compound; space group; theory; result
SiCF2; P3m1; the Bethe-Salpeter equation (on r2SCAN's bands); "BSE binding energy of the lowest singlet exciton 0.883 eV; energy of the first bright exciton relative to the lowest singlet exciton 0.000 meV; total oscillator strength of the first bright excitonic transition 0.60 per nm³; oscillator strength f of the lowest-energy bright exciton, maximized over light polarization 0.9 per nm³; singlet–triplet energy gap ΔEST 193.5 meV"
Ca2PdTiO6; C2/m, No. 12; HSE; computed minimum direct band gap 2.92 eV